Computed values

1. Ge3Sn3Se2Te4 (space group C2/m): PET-MAD-S 1.6 (machine-learned potential) bulk modulus 27 GPa
2. In2GaAl2N5 (space group R3m): r2SCAN+D3(BJ)-ATM formation energy -0.7 eV per atom